Simulation summary

Formula, Symmetry, Case, Method, Remark, Formation energy [eV/atom]
ScCoBC, "Pm, No. 6", "Pm-ordered, unlike-pair fraction 33%", MACE-MPA-0 (machine-learned potential), -, -0.36
Sc6LuGaO, "F-43m, No. 216", -, DFT (LDA), doubtful: it includes the strain energy of another functional's geometry, -0.80
W4Ta3ReSn4, "Amm2, No. 38", -, hybrid DFT (HSE06), -, 0.05
Y6LuGaO, "F-43m, No. 216", -, SevenNet-0 (machine-learned potential), -, -0.72